vacancy-ordered double perovskite cesium tellurium bromide was studied in the Bethe-Salpeter equation (on r2SCAN's bands), where its Bethe-Salpeter binding energy Eb of the first singlet exciton equals 0.457 eV, its energy offset ΔE of the lowest optically bright exciton from the lowest singlet state equals 0.000 meV, its total oscillator strength of the lowest bright exciton equals 1.06 per nm³ and its ΔEST equals 820.0 meV.
MgZn(OH)₄ (P-3m1) was studied in the Bethe-Salpeter equation (on r2SCAN's bands), where its Bethe-Salpeter binding energy Eb of the first singlet exciton equals 0.756 eV, its energy offset ΔE of the lowest optically bright exciton from the lowest singlet state equals 560 meV and its ΔEST equals 104.3 meV.
the rubidium potassium selenide RbKSe (P4/nmm) was studied in the Bethe-Salpeter equation (on r2SCAN's bands), where its Bethe-Salpeter binding energy Eb of the first singlet exciton equals 0.395 eV, its energy offset ΔE of the lowest optically bright exciton from the lowest singlet state equals 175 meV, its total oscillator strength of the lowest bright exciton equals 1.42 per nm³ and its lowest bright exciton oscillator strength for optimally polarised light equals 2.1 per nm³.
Within the Bethe-Salpeter equation (on r2SCAN's bands), Ba3Au2F4 (I4/mmm) is found to have a Bethe-Salpeter binding energy Eb of the first singlet exciton of 0.391 eV, an energy offset ΔE of the lowest optically bright exciton from the lowest singlet state of 0.000 meV, an energy difference ΔE between the first non-dark singlet state and the lowest singlet state of 0.000 meV, a total oscillator strength of the lowest bright exciton of 3.38 per nm³, a lowest bright exciton oscillator strength for optimally polarised light of 5.1 per nm³ and a ΔEST of 236.4 meV.
potassium trichlorostannate (KSnCl₃) (R-3) was studied in the Bethe-Salpeter equation (on r2SCAN's bands), where its Bethe-Salpeter binding energy Eb of the first singlet exciton equals 1.083 eV, its energy offset ΔE of the lowest optically bright exciton from the lowest singlet state equals 362 meV, its total oscillator strength of the lowest bright exciton equals 0.90 per nm³, its lowest bright exciton oscillator strength for optimally polarised light equals 2.7 per nm³ and its ΔEST equals 640.2 meV.
Within the Bethe-Salpeter equation (on r2SCAN's bands), RbMgSF (P3m1) is found to have a Bethe-Salpeter binding energy Eb of the first singlet exciton of 0.623 eV, an energy offset ΔE of the lowest optically bright exciton from the lowest singlet state of 0.000 meV, an energy difference ΔE between the first non-dark singlet state and the lowest singlet state of 0.000 meV, a total oscillator strength of the lowest bright exciton of 3.91 per nm³, a lowest bright exciton oscillator strength for optimally polarised light of 5.9 per nm³ and a ΔEST of 104.4 meV.
Within the Bethe-Salpeter equation (on r2SCAN's bands), Cs4K2(O2)3 (Immm) is found to have a Bethe-Salpeter binding energy Eb of the first singlet exciton of 1.419 eV, an energy offset ΔE of the lowest optically bright exciton from the lowest singlet state of 102 meV, a total oscillator strength of the lowest bright exciton of 0.14 per nm³, a lowest bright exciton oscillator strength for optimally polarised light of 0.4 per nm³ and a ΔEST of 749.9 meV.